Cu Σ9(114) GB with S substituted at the large-volume site in a 2× supercell | PET-MAD (a learned potential) | grain boundary segregation energy per defect 0.0734 eV | grain boundary formation energy 0.707 J/m^2 | excess volume Vex 0.439 angstrom